First-principles data

With RPBE//PBE0-D3(BJ), we obtain for the gas-phase reaction Ru3(CO)12 → Ru3(CO)11 + CO (remark: the same calculation in ωB97M-V missed its lab check) a ΔHr(T = 298 K) of 105.3 kJ mol⁻¹.
Calculations on the gas-phase reaction Zn(NMe2)2 + H2O → Zn(NMe2)(OH) + HNMe2 with ωB97M(2)//PBE0-D3(BJ) (remark: not checked against measurements) yield a 298 K reaction enthalpy of -24.7 kJ mol⁻¹.